β-(InxGa1−x)2O3 (x = 0.25)/β-Al0.25In0.25Ga1.5O3 heterojunction, coherently strained to (−201)-oriented β-Al0.25In0.25Ga1.5O3 by a dielectric-dependent hybrid + spin-orbit coupling → conduction band lineup (second layer measured from the first layer) 0.240 eV, calculated bandgap of the first layer 4.552 eV, calculated bandgap of the second layer 4.949 eV
InxGa1−xP (x = 0.3125)/In0.625Ga0.375As0.75P0.25 heterojunction, coherently strained to (001)-oriented AlP0.5625Sb0.4375 by HSE06 + spin-orbit coupling → conduction band lineup (second layer measured from the first layer) -0.558 eV, valence band lineup (first layer measured from the second layer) -0.266 eV, calculated bandgap of the first layer 1.645 eV, calculated bandgap of the second layer 0.821 eV
Al0.3125Ga0.6875As0.0625Sb0.9375/InAs0.875Sb0.125 on GaSb(110) by HSE06 + spin-orbit coupling → conduction band lineup (second layer measured from the first layer) -1.084 eV, valence band lineup (first layer measured from the second layer) 0.292 eV, calculated bandgap of the first layer 0.939 eV, calculated bandgap of the second layer 0.147 eV
InxGa1−xSb (x = 0.6875)/InxGa1−xSb (x = 0.8125) heterojunction, coherently strained to (001)-oriented InSb by HSE06 + spin-orbit coupling (remark: a layer has next to no gap) → conduction band lineup (second layer measured from the first layer) 0.055 eV, valence band lineup (first layer measured from the second layer) 0.039 eV, calculated bandgap of the first layer -0.128 eV, calculated bandgap of the second layer -0.034 eV
PbHf0.5Ge0.5O3/BiScO3 on NdScO3(001) by a dielectric-dependent hybrid + spin-orbit coupling (remark: this method failed a lab check: barrier for electrons) → conduction band lineup (second layer measured from the first layer) 0.249 eV
AlAs/In0.3125Al0.6875As0.6875P0.3125 on GaAs(001) by HSE06 + spin-orbit coupling → conduction band lineup (second layer measured from the first layer) 0.077 eV, valence band lineup (first layer measured from the second layer) -0.149 eV, calculated bandgap of the first layer 1.971 eV, calculated bandgap of the second layer 1.899 eV
Al0.375Ga0.625As0.6875P0.3125/In0.125Al0.3125Ga0.5625As heterojunction, coherently strained to (001)-oriented GaAs by HSE06 + spin-orbit coupling → conduction band lineup (second layer measured from the first layer) -0.113 eV, valence band lineup (first layer measured from the second layer) -0.189 eV, calculated bandgap of the first layer 1.873 eV, calculated bandgap of the second layer 1.570 eV
InP/In0.5Ga0.5As0.75P0.25 heterojunction, coherently strained to (001)-oriented InP by HSE06 + spin-orbit coupling → conduction band lineup (second layer measured from the first layer) -0.170 eV, valence band lineup (first layer measured from the second layer) -0.387 eV, calculated bandgap of the first layer 1.384 eV, calculated bandgap of the second layer 0.827 eV